Compound & Symmetry & Method & Remark & Mixing energy relative to Re₃N and Re₃C in the P-6m2 structure [meV per atom] \\
\hline
Re₉CN₂ & P-62m & rVV10 & doubtful: it includes the strain energy of another functional's geometry & -4.218 \\
Re₉C₂N & P-62m & rVV10 & doubtful: it includes the strain energy of another functional's geometry & -7.123 \\